| Crystal | Symmetry | Method | Formation energy [eV per atom] |
|---|---|---|---|
| AuAg$_{4}$ | I4/m | PBEsol | -0.04 |